Calculated properties

the reaction N2O* → N2* + O* on Ru(0001) precovered with 9.8 O per nm², 1.02 nm² cell; rev-vdW-DF2 (remark: this method missed its lab check on clean surfaces' barriers; the barrier may be too high, as the path starts above the reactants' lowest state); energy barrier for the surface reaction from the adsorbed initial state 0.42 eV; reverse activation energy relative to the separately adsorbed products 2.64 eV; transition-state energy relative to the gas-phase reactant -0.30 eV; transition-state energy relative to that on the clean surface, both referenced to the gas phase 0.91 eV